- ordered Hf$_{0.5}$Zr$_{0.5}$O$_2$ [P2$_1$], Fe in an interstitial position ($\mathrm{Fe_{i}}$), atomically ordered alloy: r²SCAN with HSE06 band edges (remark: a lower state may be missing) lowest stable charge state -2 e
- surface reaction Al(CH$_3$)$_3$Cl_ads → Al(CH$_3$)$_3$_ads + Cl_ads on single-crystal Ni(111): optB88-vdW//rev-vdW-DF2 (remark: this method puts whole depositions too far uphill; a bond is so stretched that an adsorbate may be little more than its pieces) ΔE of reaction with adsorbates at infinite separation -0.13 eV
- hydroxylated α-Al2O3(0001), with 15.3 bridging OH per nm², Al atom (in CH3AlClO3; bonded to O and Cl, and to 3 O of the surface) of the adsorbed product of the step O-AlMeCl* + O3 → O-AlCl(OOOMe)* (earlier: AlMe2Cl monomer binds at O-H and loses Me as CH4), coverage 0.73 per nm²: HSE06 ΔSCF on r²SCAN+rVV10 geometries (remark: its lab check passed, but had no case like this; the product may have lower forms) Al 2p3/2 binding energy shift relative to the substrate peak 0.99 eV
- centrosymmetric orthorhombic (Pbcn) HfO$_2$ with Gd dopants on 6.25% of the metal sites and dopant-compensating vacancies on 1.56% of the O sites, epitaxial constraint: polar phase (111), biaxial strain +2%, orientation of lowest energy for this phase, 1 SQS, Hf$_{30}$Gd$_2$O$_{63}$: r²SCAN (remark: not checked against measurements) min(a$_{pc}$, b$_{pc}$, c$_{pc}$) 5.045 Å, intermediate-length cell edge in the pseudocubic setting 5.223 Å, longest pseudocubic axis 5.535 Å
- GaN(10-10) with one OH on each top Ga and one H on each top N, after adsorption of 1.0 HF per nm², surface unit cell of 0.99 nm²: rev-vdW-DF2//r²SCAN+rVV10 (remark: a rebuilt layer, which a real surface needn't reach) shift of the vacuum level from the unmodified surface, relative to the potential deep in the slab 0.06 eV
- W(CH$_3$)$_6$ + CH$_3$OH → W(CH$_3$O)(CH$_3$)$_5$ + CH$_4$ (gas-phase protonolysis): transition-state theory with Eckart tunneling on PBE0-D3(BJ)//ωB97X-D3(BJ) (remark: the same calculation in ωB97M-V missed its lab check on rates) log10 rate constant (cm3 molecule-1 s-1, 100 °C, high-P limit) -21.6, log10 rate constant (cm3 molecule-1 s-1, 200 °C, high-P limit) -20.4, log10 rate constant (cm3 molecule-1 s-1, 300 °C, high-P limit) -19.5, log10 rate constant (cm3 molecule-1 s-1, 400 °C, high-P limit) -18.8
- transfer of hfac from adsorbed Ir(hfac)(CO) to the Ir(100) surface to leave adsorbed Ir(CO), hfac: hexafluoroacetylacetonate: RPBE//rev-vdW-DF2 (remark: a bond is so stretched that an adsorbate may be little more than its pieces; the barrier may be too low, as DFT didn't follow the whole path) activation energy from the adsorbed reactant 0.73 eV
- the transition state of the gas-phase protolysis Ti(N(CH3)2)3Cp + HCOOH → Ti(N(CH3)2)2(HCOO)Cp + HN(CH3)2, singlet path, step 1 of 2: ωB97X-D3(BJ) modulus of the imaginary frequency ω‡ 507 cm⁻¹, sum of Hirshfeld atomic charges Σq over the fragment from reactant 1 0.25 e
- HCl on the Al-terminated (100) surface of RuAl precovered with 5.6 Cl/nm², 1.07 nm² surface supercell: optB88-vdW//rev-vdW-DF2 (remark: the same calculation in rev-vdW-DF2 missed its lab check on clean surfaces; an adsorbed state may be short-lived; the search may have missed a lower arrangement of the layer; it binds differently on the clean surface) shift in adsorption energy vs. the clean surface (positive if weaker) -0.48 eV
- amorphous InGaZnO4 (cooled at 270 K/ps), Zn atom (bonded to 3 O; to 4 O without the defect; 2.15 Å from the defect) at an O vacancy with one H 3.6 Å away (charge -1; as H on metal; the missing O was bonded to 2 In and 1 Ga; the metals nearest to the vacant site are Zn at 1.5 Å, In at 1.9 Å, Zn at 2.1 Å, Zn at 2.6 Å and Ga at 3.0 Å): r²SCAN (remark: not checked against measurements; a learned potential made the glass; metals trap two of the electrons, and in HSE06 such forms are almost never as stable as charge +1; includes a lasting rearrangement of the glass; without the cell's charged background, about 0.2 eV higher per unit of positive charge; with the core hole its sign may differ) initial-state Zn 1s core-level binding energy shift relative to the Zn average in the defect-free film 1.07 eV, defect-induced initial-state shift in the Zn 1s binding energy of the same atom 0.44 eV
- 4H-SiC(0001):OH (1 OH per top Si), band of the Si-O stretch of OH bonded to Si (mixed with the bend of OH bonded to Si; motion of the slab's own bonds; 9 modes per cell) at the reacting site after the step O-H* + HfCl4 → O-HfCl3* + HCl, 1.0 nm² supercell: GGA-PBEsol (remark: an idealized termination; the product may have lower forms) intensity-weighted average harmonic wavenumber 872 cm⁻¹
- freestanding rutile-type TiO$_2$ (P42/mnm) nanosheet with (110) faces and a thickness of 4 cation layers, 2×1 supercell of 38 Å², on each face 1 O sites each replaced by 2 Cl: r²SCAN+rVV10 (remark: not checked against measurements; the k-mesh can miss a band edge) ionisation potential averaged over the two faces 8.31 eV, mean electron affinity of the two faces 5.88 eV, calculated E$_g$ (counting any surface states) 2.42 eV